DFT results

GFN1-xTB (tight binding) run on Rh8Ni in I4/mmm finished: Hill-averaged shear modulus GH = 59.02 GPa, Hill-averaged Young's modulus = 158.9 GPa, C11 = 252.8 GPa, C12 = 130.2 GPa, C13 = 134.1 GPa, C33 = 250.7 GPa
PBEsol run on GaCdAsSe in R3m finished: Hill-averaged shear modulus GH = 26.85 GPa, Hill-averaged Young's modulus = 69.92 GPa, C11 = 96.41 GPa, C12 = 37.40 GPa, C13 = 36.40 GPa, C33 = 118.6 GPa
PET-OMAD-S (machine-learned potential) run on PdCs2TeO6 in P-3m1 finished: Hill-averaged shear modulus GH = 11.41 GPa, Hill-averaged Young's modulus = 30.56 GPa, C11 = 36.93 GPa, C12 = 15.53 GPa, C13 = 6.61 GPa, C33 = 218.3 GPa
MACE-MPA-0 (machine-learned potential) run on Zr3LiO6 in Cm finished: Hill-averaged shear modulus GH = 41.67 GPa, Hill-averaged Young's modulus = 112.5 GPa, νH = 0.350, longitudinal sound speed in the polycrystalline material = 6.103 km s⁻¹, transverse elastic wave velocity in the polycrystal = 2.932 km s⁻¹, elastic Debye temperature θD = 418.5 K
MACE-MPA-0 (machine-learned potential) run on Co4V3ZrGe4 in Pm finished: Hill-averaged shear modulus GH = 62.13 GPa, Hill-averaged Young's modulus = 166.9 GPa, νH = 0.343, longitudinal sound speed in the polycrystalline material = 5.774 km s⁻¹, transverse elastic wave velocity in the polycrystal = 2.822 km s⁻¹, elastic Debye temperature θD = 394.8 K
PBEsol run on Al3InNSb3 in Pmm2 (remark: doubtful: the cells may differ in a second way, such as a distortion that only some of them made, so their differences needn't come from the stated change) finished: Hill-averaged shear modulus GH = 19.80 GPa, Hill-averaged Young's modulus = 53.74 GPa
SG4 run on Hg3BeS2Te2 in R3m, lattice fixed to that of BeCd3S2Te2 finished: Hill-averaged shear modulus GH = 12.87 GPa, Hill-averaged Young's modulus = 35.86 GPa, C11 = 76.39 GPa, C12 = 41.36 GPa, C13 = 42.17 GPa, C33 = 104.5 GPa
SevenNet-l3i5 (machine-learned potential) run on CoCu in Pmma finished: Hill-averaged shear modulus GH = 59.34 GPa, Hill-averaged Young's modulus = 161.7 GPa, νH = 0.363, longitudinal sound speed in the polycrystalline material = 5.577 km s⁻¹, transverse elastic wave velocity in the polycrystal = 2.588 km s⁻¹, elastic Debye temperature θD = 384.7 K
PET-OMat-S (machine-learned potential) run on Ga4BP5 in R3m finished: Hill-averaged shear modulus GH = 53.59 GPa, Hill-averaged Young's modulus = 132.7 GPa, C11 = 155.6 GPa, C12 = 48.97 GPa, C13 = 39.78 GPa, C33 = 193.8 GPa
EAM (force field) run on Pd8CoFe2 in C2/m finished: Hill-averaged shear modulus GH = 56.45 GPa, Hill-averaged Young's modulus = 154.6 GPa, νH = 0.369, longitudinal sound speed in the polycrystalline material = 4.954 km s⁻¹, transverse elastic wave velocity in the polycrystal = 2.257 km s⁻¹, elastic Debye temperature θD = 314.9 K
PET-OMat-S (machine-learned potential) run on Ni4NbTa in P-3m1 finished: Hill-averaged shear modulus GH = 77.78 GPa, Hill-averaged Young's modulus = 207.5 GPa, C11 = 323.0 GPa, C12 = 151.1 GPa, C13 = 148.2 GPa, C33 = 334.1 GPa
r2SCAN+rVV10 run on MgMoO4 in C2/c finished: Hill-averaged shear modulus GH = 46.28 GPa, Hill-averaged Young's modulus = 111.6 GPa, νH = 0.206
MACE-MPA-0 (machine-learned potential) run on CdZnSr4Ge4O2S12 in P-4 finished: Hill-averaged shear modulus GH = 20.01 GPa, Hill-averaged Young's modulus = 51.45 GPa, C11 = 69.62 GPa, C12 = 29.70 GPa, C13 = 21.56 GPa, C33 = 74.87 GPa
SevenNet-0 (machine-learned potential) run on Mo4NiNb in Cmmm, lattice fixed to that of NbWMo4 finished: Hill-averaged shear modulus GH = 42.97 GPa, Hill-averaged Young's modulus = 117.6 GPa, νH = 0.368, longitudinal sound speed in the polycrystalline material = 4.768 km s⁻¹, transverse elastic wave velocity in the polycrystal = 2.179 km s⁻¹, elastic Debye temperature θD = 288.0 K
MACE-MPA-0 (machine-learned potential) run on IrCo2NiAl4 in R-3m finished: Hill-averaged shear modulus GH = 89.45 GPa, Hill-averaged Young's modulus = 232.6 GPa, C11 = 333.5 GPa, C12 = 129.7 GPa, C13 = 112.2 GPa, C33 = 368.9 GPa
PBEsol run on CuNi4Pt3 in I4/mmm finished: Hill-averaged shear modulus GH = 91.76 GPa, Hill-averaged Young's modulus = 243.4 GPa, C11 = 328.0 GPa, C12 = 201.5 GPa, C13 = 194.4 GPa, C33 = 278.4 GPa
MACE-MPA-0 (machine-learned potential) run on Cd2ZnRh4Fe in P4/mmm (remark: not the ground state) finished: Hill-averaged shear modulus GH = 48.64 GPa, Hill-averaged Young's modulus = 131.8 GPa, C11 = 236.1 GPa, C12 = 83.55 GPa, C13 = 132.7 GPa, C33 = 188.9 GPa
PET-OMat-S (machine-learned potential) run on MgCoNi2B in P4/mmm finished: Hill-averaged shear modulus GH = 83.07 GPa, Hill-averaged Young's modulus = 212.8 GPa, C11 = 344.7 GPa, C12 = 65.17 GPa, C13 = 68.38 GPa, C33 = 364.0 GPa
PET-MAD-S 1.6 (machine-learned potential) run on Au3Ag2Zn in Cmmm finished: Hill-averaged shear modulus GH = 24.51 GPa, Hill-averaged Young's modulus = 68.27 GPa, νH = 0.393, longitudinal sound speed in the polycrystalline material = 3.128 km s⁻¹, transverse elastic wave velocity in the polycrystal = 1.316 km s⁻¹, elastic Debye temperature θD = 172.1 K
EAM (force field) run on Au3Cu3Ni2 in P2/m finished: Hill-averaged shear modulus GH = 30.20 GPa, Hill-averaged Young's modulus = 83.80 GPa, νH = 0.388, longitudinal sound speed in the polycrystalline material = 3.484 km s⁻¹, transverse elastic wave velocity in the polycrystal = 1.493 km s⁻¹, elastic Debye temperature θD = 209.6 K
MACE-MPA-0 (machine-learned potential) run on AlRhMo2 in P4/mmm finished: Hill-averaged shear modulus GH = 92.19 GPa, Hill-averaged Young's modulus = 244.4 GPa, C11 = 387.3 GPa, C12 = 157.0 GPa, C13 = 176.4 GPa, C33 = 314.2 GPa
PBEsol run on calcium hexaboride (CaB6) in Pm-3m finished: Hill-averaged shear modulus GH = 84.16 GPa, Hill-averaged Young's modulus = 213.4 GPa, C11 = 440.4 GPa, C12 = 9.61 GPa, C44 = 39.40 GPa, νH = 0.268 [measured: Young's modulus 451 GPa (298 K)]
MACE-MPA-0 (machine-learned potential) run on NaLaTa2O6 in Fm-3m finished: Hill-averaged shear modulus GH = 60.52 GPa, Hill-averaged Young's modulus = 165.4 GPa, C11 = 395.6 GPa, C12 = 112.5 GPa, C44 = 31.40 GPa, νH = 0.367
SevenNet-0 (machine-learned potential) run on Al3RhW2 in R-3m finished: Hill-averaged shear modulus GH = 76.66 GPa, Hill-averaged Young's modulus = 204.2 GPa, C11 = 291.3 GPa, C12 = 151.7 GPa, C13 = 145.8 GPa, C33 = 363.7 GPa